DFT results

With HSE, we obtain for Nb_Hf near the a-HfO2/a-SiO2 interface (0.2 Å deep in the a-HfO2 layer measured from interface 2, bonded to 7 O) (remark: one site in one model; a metastable level; includes a wider rearrangement of the stack; not converged with the cell's size; this method missed its lab check) a defect level (-2/-3) above EV of a-HfO2 of 4.09 eV, an EC − Et (-2/-3, a-HfO2) of 1.47 eV, a defect level (-2/-3) above EV of a-SiO2 of 4.55 eV and an EC − Et (-2/-3, a-SiO2) of 2.92 eV.